Computed values

We ran DFT (r2SCAN) on Os3Zn on amorphous Al2O3 (remark: a learned potential made the glass; this method failed a lab check: effective work function on HfO₂) and found that its effective work function is 4.312 eV.
When a largely disordered Mg3Ni gate electrode on a-ZrO2, with 2 interfacial O atoms per nm² is calculated with DFT (r2SCAN) (remark: a learned potential made the glass; this method failed its lab check), the effective work function is 3.699 eV.
We ran DFT (r2SCAN) on a VZr gate electrode on a-HfO2 (remark: a learned potential made the glass; this method failed a lab check: effective work function on HfO₂) and found that its effective work function is 3.498 eV.
We ran DFT (r2SCAN) on a BeNi gate electrode on a-Al2O3 (remark: a learned potential made the glass; this method failed a lab check: effective work function on HfO₂) and found that its effective work function is 3.970 eV.
When Nb3In on amorphous HfO2 is calculated with DFT (r2SCAN) (remark: a learned potential made the glass; this method failed a lab check: effective work function on HfO₂), the effective work function is 3.802 eV.
When crystalline Ti3WN4 on amorphous Al2O3 is calculated with DFT (r2SCAN) (remark: a learned potential made the glass; this method failed its lab check), the effective work function is 3.446 eV.
We ran DFT (r2SCAN) on a largely disordered SrTa gate electrode on a-ZrO2, with 7 interfacial O atoms per nm² (remark: a learned potential made the glass; this method failed its lab check) and found that its effective work function is 3.438 eV.
When a crystalline Mo3Ta gate electrode on a-HfSiO4, with 4.5 interfacial O atoms per nm² is calculated with DFT (r2SCAN) (remark: a learned potential made the glass; this method failed its lab check), the effective work function is 4.389 eV.
When an AuMo gate electrode on a-SiO2 is calculated with DFT (r2SCAN) (remark: a learned potential made the glass), the effective work function is 4.253 eV, the work function of the parted electrode is 4.611 eV and the unrelaxed work of separation is 0.214 J/m².
When a crystalline Zr3Mo gate electrode on a-ZrO2, with 4.5 interfacial O atoms per nm² is calculated with DFT (r2SCAN) (remark: a learned potential made the glass; this method failed its lab check), the effective work function is 3.532 eV.
When a LaRh gate electrode on a-ZrO2 is calculated with DFT (r2SCAN) (remark: a learned potential made the glass; this method failed a lab check: effective work function on HfO₂), the effective work function is 3.587 eV.
We ran DFT (r2SCAN) on a crystalline Mo3AlC4 gate electrode on a-ZrO2, with 7 interfacial O atoms per nm² (remark: a learned potential made the glass; this method failed its lab check) and found that its effective work function is 4.148 eV.
When a crystalline AgZr gate electrode on a-HfO2 is calculated with DFT (r2SCAN) (remark: a learned potential made the glass; this method failed its lab check), the effective work function is 3.594 eV.
We ran DFT (r2SCAN) on a crystalline Ta3Zr gate electrode on a-ZrO2 (remark: a learned potential made the glass; this method failed its lab check) and found that its effective work function is 3.782 eV.
We ran DFT (r2SCAN) on crystalline AuMo on amorphous HfO2 with 4.5 O/nm² between them (remark: a learned potential made the glass; this method failed its lab check) and found that its effective work function is 4.827 eV.
When a Ni3Ir gate electrode on a-HfSiO4 is calculated with DFT (r2SCAN) (remark: a learned potential made the glass; this method failed a lab check: effective work function on HfO₂), the effective work function is 4.605 eV.
When Nb3Co on amorphous SiO2 is calculated with DFT (r2SCAN) (remark: a learned potential made the glass), the effective work function is 3.829 eV and the work function of the parted electrode is 3.799 eV.
We ran DFT (r2SCAN) on crystalline WC on amorphous ZrO2 with 2 O/nm² between them (remark: a learned potential made the glass; this method failed its lab check) and found that its effective work function is 4.662 eV.
We ran DFT (r2SCAN) on Sn on amorphous SiO2 (remark: a learned potential made the glass) and found that its effective work function is 4.128 eV, its work function of the parted electrode is 4.244 eV and its unrelaxed work of separation is 0.037 J/m².
We ran DFT (r2SCAN) on PdTi on amorphous SiO2 (remark: a learned potential made the glass) and found that its effective work function is 4.214 eV and its work function of the parted electrode is 3.857 eV.
We ran DFT (r2SCAN) on an AlCo gate electrode on a-HfO2 (remark: a learned potential made the glass; this method failed a lab check: effective work function on HfO₂) and found that its effective work function is 3.748 eV.
When crystalline Ti3Mo on amorphous Al2O3 with 7 O/nm² between them is calculated with DFT (r2SCAN) (remark: a learned potential made the glass; this method failed its lab check), the effective work function is 3.874 eV.
We ran DFT (r2SCAN) on a crystalline Ta3Ag gate electrode on a-Al2O3, with 7 interfacial O atoms per nm² (remark: a learned potential made the glass; this method failed its lab check) and found that its effective work function is 4.170 eV.
We ran DFT (r2SCAN) on a largely disordered MoTl gate electrode on a-ZrO2, with 7 interfacial O atoms per nm² (remark: a learned potential made the glass; this method failed its lab check) and found that its effective work function is 4.654 eV.